Calculated properties

## platinum silicide Pt2Si (space group P31m), substitutional Re impurity at the Pt site (4-fold site), 1 out of 18
r2SCAN meta-GGA results
density of states within about 0.4 eV of the Fermi level: 0.292 states/eV per atom

## titanium tin tantalum sulfide TiSnTaS6 (space group Cm)
rVV10 results
bulk modulus: 39 GPa

## mercury nitride HgN2 (space group C2/m), (010) surface plane, slab thickness = 8.7 Å
HSE03 results
ionization energy: 4.91 eV

## Ta5Co (space group Cmmm), (010) surface, 13.3 Å film
HSE12 results
remark: doubtful: it includes the strain energy of another functional's geometry
surface energy: 2.83 J/m2

## Nb-Mo-Cr compound NbMo4Cr (space group P4/mmm), (101) surface plane, slab thickness = 11.8 Å
DFT (PBEsol) results
surface energy: 3.32 J/m2

## AgHg2BSe4 (space group I-4), Sb substituting for Hg (site 1 of 2), 1 in 8
HSE06 hybrid DFT results
calculated widest gap near the Fermi level: 0.489 eV
calculated gap between filled and empty levels: 0.000 eV

## barium gold oxide BaAuO2 (space group P6_3/mmc), substitutional S impurity at the O site, 1 out of 16
HSE06 hybrid DFT results
remark: doubtful: the cells may be in different spin or electronic states, so their differences needn't come from the stated change
density of states within about 0.4 eV of the Fermi level: 0.786 states/eV per atom

## Y4AlS3 (space group Cmmm), neutral Y interstitial, 32-atom cell
optB86b-vdW results
density of states within about 0.4 eV of the Fermi level: 0.438 states/eV per atom